Calculated properties

Task: estimate the PET-OMat-S (machine-learned potential) result for a (0001)-oriented surface of rhombohedral V$_{3}$C$_{2}$ in R$\bar{3}$c (d$_{slab}$ = 9.1 Å).
Answer: surface formation energy 3.11 J m-2

Task: estimate the PBEsol result for a neutral hafnium-site vacancy in cubic V$_{4}$ZrHf in F$\bar{4}$3m (24-atom host supercell, chemical potentials taken from the elemental phases).
Answer: energy of formation 3.46 eV